trigonal magnesium orthotitanate (Mg<sub>2</sub>TiO<sub>4</sub>) (P-3m1), +1.5% shear, axes [1-100] and [0001] | PBEsol | computed electronic band gap 4.41 eV